{"compound": "Nb2V2W3", "space_group": "Cm", "method": "PET-MAD-S 1.6 (machine-learned potential)", "energy of mixing from V4W3 and Nb4W3 in the R-3m structure [meV/atom]": 47.05}